Within DFT (r2SCAN), an unsupported Ø 0.56 nm nanowire with [111] axial orientation, made of ruthenium monosilicide (RuSi) (Pm-3m, cubic) (wire stoichiometry Ru$_5$Si$_5$, 10 atoms in the 1D unit cell, temperature 300 K, axial current flow) (remark: not checked against measurements; magnetic here, unlike the bulk, perhaps spuriously) is found to have a ballistic quantum conductance at ΔE$_F$ = -0.2 eV of 1.20 G₀, a ballistic quantum conductance at ΔE$_F$ = -0.1 eV of 1.03 G₀, a ballistic quantum conductance at ΔE$_F$ = +0.1 eV of 1.99 G₀ and a ballistic quantum conductance at ΔE$_F$ = +0.2 eV of 2.67 G₀.
Within r2SCAN+rVV10, a P4mm PbZr$_{0.5}$Ti$_{0.5}$O$_3$(001) ferroelectric capacitor with SrO-terminated SrRuO$_3$(001) top and bottom electrodes in short circuit (17 cation planes thick, ending in (Zr,Ti)O2, ordered alloy, cubic perovskite SrRuO3 strained to fit the film, abrupt single-domain model, at the interface that the polarization points away from) (remark: not checked against measurements) is found to have a density of atomic contacts across the interface between film-side Ti and electrode-side Sr of 12.6 per nm², a shortest Ti(film)–Sr(electrode) distance of 3.47 angstrom and a mean contact distance between the film's titanium and the electrode's strontium atoms of 3.47 angstrom.
An inhibitor layer of acetic acid (bound by AcOH + OH* → C2H3O2* + H2O) on amorphous WO$_3$ with 4.1 OH/nm² (model of the native oxide on W) (supercell area of 1.46 nm²) was studied in r2SCAN+rVV10 (remark: this method missed its lab check on layers' densities and losses; another form might fill its gaps; one patch of a glass that a learned potential made), where its full-layer coverage, until sites run out or further molecules gain over 0.5 eV less than the first equals 3.4 molecules per nm².
the gas-phase ion-pair formation e⁻ + MgEt(NH2) → MgEt⁺ + NH2⁻ + e⁻ was studied in CCSD(T)//ωB97X-D3(BJ) (remark: not checked against measurements), where its thermochemical reaction threshold ΔE(0 K) equals 9.30 eV.
A surface O atom (bonded to 2 H and Hf; 0.2 Å above the adsorbate-free surface's top heavy atom) beside intact adsorbed MoOCl4 on hydroxylated monoclinic HfO2(-111), with 2.3 terminal OH and 2.3 bridging OH per nm² (coverage 0.76 per nm²) was studied in r2SCAN ΔSCF on r2SCAN+rVV10 geometries (remark: its lab check passed, but had no case like this; partly dissociated, with a bond stretched by over 18%; a bond of the surface opens), where its O 1s core-level binding energy (CLBE, from the surface's pre-adsorption vacuum level, aligned to one measured peak) equals 539.35 eV, its oxygen 1s core-electron binding energy shift (ΔCEBE) from the same level in the substrate equals 4.14 eV, its initial-state term of ΔE$_B$(O 1s) relative to the substrate line equals 2.21 eV and its screening component of the substrate-referenced oxygen 1s binding-energy shift equals 1.93 eV.
Within r2SCAN+rVV10, Nd-doped tetragonal (P42/nmc) ZrO$_2$ with Nd on 18.8% of cation sites and compensating vacancies on 4.69% of O sites (fully relaxed, single Zr$_{26}$Nd$_6$O$_{61}$ SQS) (remark: the tetragonal cell is distorted, and is tetragonal only on average; nearer to cubic than to tetragonal) is found to have a volume per cation of 34.93 Å^3.
Within DFT (PBEsol), randomly distributed substitutional Al on Mo sites in Al$_8$Mo$_3$ (C2/m, monoclinic) (22% of Mo sites, equivalent to 6.1 per 100 total lattice sites) is found to have a DOS at E$_F$ of 0.32 states/(eV atom).
Within scalar-relativistic r2SCAN, a single gas-phase pair of neutral Li and O atoms (pair potential normalized to the Coulomb repulsion of the bare nuclei, lowest electronic state obtained) (remark: not checked against measurements) is found to have a screening function at an interatomic distance of 0.25 Å of 0.287, a screening function at an interatomic distance of 0.3 Å of 0.225, a screening function at an interatomic distance of 0.35 Å of 0.178, a screening function at an interatomic distance of 0.4 Å of 0.142, a screening function at an interatomic distance of 0.45 Å of 0.115 and a screening function at an interatomic distance of 0.5 Å of 0.0956.
Within optB88-vdW//PBE0-D3(BJ), the gas-phase reaction Al(N(CH3)2)2Cl → Al(N(CH3)2)Cl + N(CH3)2 (remark: not checked against measurements) is found to have an enthalpy change for the reaction at 298 K of 353.4 kJ mol⁻¹.
the fragmentation of an isolated Ru(CO)$_4$(PH$_3$) molecule into Ru(CO)$_4$⁻ and PH$_3$ upon electron attachment was studied in r2SCAN-D4//ωB97X-D3(BJ) (remark: not checked against measurements), where its thermochemical reaction threshold ΔE(0 K) equals -0.87 eV.
Within HSE06 on r2SCAN geometries, an O atom (bonded to 2 Ga and 1 Zn; 3.70 Å from the defect) at interstitial H (charge +1; as a hydroxyl; nearest metals Ga at 2.4 Å, In at 2.6 Å, Zn at 2.7 Å, Zn at 2.7 Å and Ga at 2.9 Å) in a-InGaZnO$_4$ obtained at a quenching rate of 3 K ps⁻¹ (remark: such values missed their lab check; a learned potential made the glass) is found to have a ¹⁷O NMR quadrupolar coupling parameter C_Q of 6.18 MHz.
a single gas-phase pair of neutral Rb and Cd atoms (state: lowest found, energy reference: free atoms) was studied in scalar-relativistic CCSD(T) (remark: not checked against measurements), where its interaction energy at a separation of 1.5 Å equals 30.51 eV, its interaction energy at a separation of 1.6 Å equals 21.80 eV, its interaction energy at a separation of 1.8 Å equals 11.67 eV, its interaction energy at a separation of 2 Å equals 6.658 eV, its interaction energy at a separation of 2.2 Å equals 3.956 eV and its interaction energy at a separation of 2.4 Å equals 2.356 eV.